Simulation summary

| Compound | Symmetry | System | Functional | Result |
|---|---|---|---|---|
| Pt2InSn | P-6m2 | (10-10) surface | PET-MAD, on a structure that it relaxed and DFT didn't | adsorption energy of C by a learned potential, which relaxed the structure 3.92 eV; adsorption energy of CH3 by a learned potential, which relaxed the structure 0.41 eV; adsorption energy of C less that of CH3 by a learned potential, which relaxed the structure 3.51 eV |
| Si: the Si(001) surface with 1 B, 2 P and 2 H added, and 2 Si removed, structure 2a97d2 | - | - | r2SCAN | energy from the start -2.38 eV |